DFT results

According to DFT-r2SCAN, RuTeSe(210) (P2_13, #198) (remark: may be polar) has a surface energy γ of 1.23 J m⁻².
According to r2SCAN+rVV10, GaAl(H2S)BrCl5·H2O (P21) has a bulk elastic modulus of 8 GPa.
At the DFT-r2SCAN level, Y3GeS2 (P3112) shows a bulk elastic modulus of 85 GPa.
At the DFT-r2SCAN level, Ag2ZnSiTe4 (I-42m, #121) (temperature: 300) shows a r2SCAN-BTE phonon thermal conductivity at 300 K, maximised over all directions of 1.53 W/m·K, an average lattice thermal conductivity κ_L at 300 K without isotope scattering (Boltzmann transport equation, r2SCAN) of 1.40 W/m·K, a τ_4ph⁻¹/τ_tot⁻¹ for heat-carrying modes (r2SCAN-BTE, T = 300 K) of 21.1 %, a phonon mean-free-path at a normalised accumulated thermal conductivity of 0.5 at 300 K (Peierls–Boltzmann equation, r²SCAN) of 30.4 nm, a κ_ph,a (300 K, r2SCAN BTE) of 1.53 W/m·K and a lattice thermal conductivity along the b axis at 300 K (BTE, r2SCAN) of 1.53 W/m·K.
At the AMSET (r2SCAN's bands fitted to HSE06's, with spin-orbit coupling) level, α-Al2O3 (R-3c) (temperature: 300, bands: hse06, carriers: electrons, doping: 19) shows an n-type Seebeck coefficient S (10¹⁹ cm⁻³, 300 K, AMSET) of -163 uV/K, an AMSET-calculated power factor (PF) at 300 K, maximised over electron concentration of 6.1 μW/(cm K²), an AMSET-calculated best-axis power factor (PF) at 300 K, maximized over electron concentration of 6.2 μW/(cm K²), an AMSET n-type PF_best/PF_worst at 300 K and the optimal doping for the best axis of 1.1 and a maximum figure of merit zT under electron doping at 300 K using an assumed lattice thermal conductivity of 0.18.
According to DFT-r2SCAN, RbBaTiTaO6 (R3m, #160) has a ΔE_f of -3.11 eV per atom.
At the DFT-r2SCAN level, Sc3BeB5 (P-62m, #189) shows a ΔE_f of -0.72 eV per atom.
According to fully quasi-harmonic phonons in HSE06 (with r2SCAN's k-mesh correction), kyanite (Al2SiO5) (P-1, #2) has an average linear thermal expansion coefficient at 300 K (HSE06, full QHA) of 5.6 10⁻⁶/K. As measured, Al2SiO5 (P-1) has a linear thermal expansion coefficient of 9.5 10⁻⁶/K (kyanite, 298 to 1173 K).
According to DFT-r2SCAN, LaSbSiO6 (P-31c, #163) has a V/N of 12.6 Å³/atom.
At the a thermal average over PBEsol's bands (fitted to HSE06's) level, GeSi7C8 (P-4m2) (carriers: electrons) shows a m*_cond (electrons, HSE06 bands) of 0.306 m0.
At the DFT-r2SCAN level, InNbS2 (P-6m2, #187) shows a calculated density of 5.41 g cm⁻³, an energy relative to competing phases of -17 meV/atom, an atomisation energy per atom of 4.73 eV per atom and an electronic DOS g(E_F) of 0.38 per eV per atom.
At the DFT-HSE06 level, Zn2Pt3O8 (P4_332, #212) shows a net spin moment of 0.00 μB per atom.